Formula; Space group; System; Theory; Density of states N(E) averaged over approximately EF ± 0.4 eV [states/eV per atom]; Degree of spin polarisation around EF [%]; Total spin magnetic moment of the cell [Bohr magnetons]; max. atomic spin moment ms [Bohr magnetons]
Co-Ni-Cu compound CoNi4Cu3; No. 10; neutral nickel-site vacancy (next to 4 Co, 2 Cu and 6 Ni), 32-site supercell; PBEsol; 1.245; -47.48; 12.83; 1.775